Calculated properties

According to LDA, an Ag_{Mg} center in trigonal MgSb₂Zr in P3̄m1 (on 1 of 9 sublattice sites) (remark: doubtful: it includes the strain energy of another functional's geometry) has an energy of substitution of 0.90 eV.